formula & space group & functional & V/N [A^3/atom] \\
\hline
Mo2WC3 & P-6m2 & LDA & 10.0 \\
Al4As3P & P-43m & PET-MAD-S 1.6 (machine-learned potential) & 22.3 \\